Simulation summary

gaseous CClBrI2, name: bromochlorodiiodomethane; binary-encounter-Bethe (BEB) theory on Hartree-Fock orbitals with an ωB97M-V threshold (remark: not checked against measurements); total electron-impact ionization cross section at 70 eV 18.4 Å²; total electron-impact ionization cross section at 100 eV 17.1 Å²; total electron-impact ionization cross section at 200 eV 12.8 Å²; total electron-impact ionization cross section at 500 eV 7.12 Å²; total electron-impact ionization cross section at 1000 eV 4.23 Å²
gaseous C6H6, name: benzene; binary-encounter-Bethe (BEB) theory on Hartree-Fock orbitals with an ωB97M-V threshold (remark: not checked against measurements); total electron-impact ionization cross section at 70 eV 12.7 Å²; total electron-impact ionization cross section at 100 eV 12.3 Å²; total electron-impact ionization cross section at 200 eV 9.78 Å²; total electron-impact ionization cross section at 500 eV 5.72 Å²; total electron-impact ionization cross section at 1000 eV 3.47 Å²
gaseous Te(SiMe3)F, name: fluoro(trimethylsilyl)tellurium; binary-encounter-Bethe (BEB) theory on Hartree-Fock orbitals with an ωB97M-V threshold (remark: not checked against measurements); total electron-impact ionization cross section at 70 eV 17.2 Å²; total electron-impact ionization cross section at 100 eV 16.5 Å²; total electron-impact ionization cross section at 200 eV 12.9 Å²; total electron-impact ionization cross section at 500 eV 7.48 Å²; total electron-impact ionization cross section at 1000 eV 4.51 Å²
gaseous Si(NMe2)(OMe), name: (dimethylamido)(methoxo)silicon; binary-encounter-Bethe (BEB) theory on Hartree-Fock orbitals with an ωB97M-V threshold (remark: not checked against measurements); total electron-impact ionization cross section at 70 eV 15.0 Å²; total electron-impact ionization cross section at 100 eV 14.6 Å²; total electron-impact ionization cross section at 200 eV 11.6 Å²; total electron-impact ionization cross section at 500 eV 6.85 Å²; total electron-impact ionization cross section at 1000 eV 4.16 Å²
gaseous PCl2(NHtBu), name: (tert-butylamino)dichlorophosphine; binary-encounter-Bethe (BEB) theory on Hartree-Fock orbitals with an ωB97M-V threshold (remark: not checked against measurements); total electron-impact ionization cross section at 70 eV 21.3 Å²; total electron-impact ionization cross section at 100 eV 20.7 Å²; total electron-impact ionization cross section at 200 eV 16.3 Å²; total electron-impact ionization cross section at 500 eV 9.48 Å²; total electron-impact ionization cross section at 1000 eV 5.72 Å²
gaseous MoCl2, name: molybdenum dichloride; binary-encounter-Bethe (BEB) theory on Hartree-Fock orbitals with an ωB97M-V threshold (remark: not checked against measurements; Hartree-Fock's electronic state may differ from DFT's); total electron-impact ionization cross section at 70 eV 11.1 Å²; total electron-impact ionization cross section at 100 eV 10.7 Å²; total electron-impact ionization cross section at 200 eV 8.35 Å²; total electron-impact ionization cross section at 500 eV 4.86 Å²; total electron-impact ionization cross section at 1000 eV 2.93 Å²